DFT results

Calculations on hexagonal BaGaSn (space group No. 194) with r2SCAN yield a mean interband ε″ (800–2500 nm) of 16.
Calculations on Ga2TiO5 (space group Cmcm) with r2SCAN yield an elastic constant C44 of 69.2 GPa, an elastic constant C55 of 112 GPa and an elastic constant C66 of 57.0 GPa.